First-principles data

β-Ga2O3 in C2/m, Hf on Ga's site next to a vacancy of Ga, on the Ga site with 4 O neighbours at a mean 1.84 Å and the Ga site with 4 O neighbours at a mean 1.84 Å, net spin 2 μB at charge 0 and 1 μB at charge -1 by HISS + one-dimensional multiphonon theory with HSE06 coupling (remark: it has rearranged away from the named sites; one charge is never the lowest (negative U); the host also self-traps holes; from an extrapolated curve; other routes probably dominate; such values missed their lab check badly, and real capture can be far faster) → direct MPE hole capture cross section at room temperature (initial charge -1) 1.4e-16 cm²
hexagonal La2O3 in P-3m1, iron replacing lanthanum (Fe_La), spin state with total moment 5 μB for defect charge 0 and 4 μB for defect charge -1 by r²SCAN + one-dimensional multiphonon theory with HSE06 coupling (remark: the carrier changes its orbital on the way; one vibration describes it poorly; from an extrapolated curve; other routes probably dominate; such values missed their lab check badly, and real capture can be far faster) → direct MPE electron capture cross section at room temperature (initial charge 0) 1.2e-17 cm²